First-principles data

AM05 run on Pb2SnSTe2 (Imm2) finished: volume = 30 Å³ per atom
r²SCAN run on Rb2AuBi (Cmcm) finished: energy of formation = -0.5 eV per atom
r²SCAN run on K3ClBr2 (P-3m1), at 2 GPa finished: volume = 31 Å³ per atom
HSE run on Cs2PtF4Cl2 (I4/mmm) finished: computed band gap = 3.6 eV
r²SCAN run on TaAu5 (C2/m), -1.5% biaxial strain in the (001) plane finished: lowest optical phonon at the zone centre (negative if imaginary) = 25.70 cm⁻¹
r2SCAN0 run on chalcopyrite CuInSe2 (I-42d), +1.6% uniaxial strain along [110] finished: computed band gap = 1.6 eV [experiment: unstrained CuInSe2 (chalcopyrite, I-42d): band gap 1.04 eV (300 K)]
HSE run on L10 TaIr finished: bulk modulus = 304 GPa
r²SCAN run on alpha-NaFeO2-type SrHfN2 (R-3m), -1% biaxial strain in the (0001) plane finished: energy relative to the unstrained cell = 3.767 meV/atom, mean in-plane stress, positive in tension = -4.180 GPa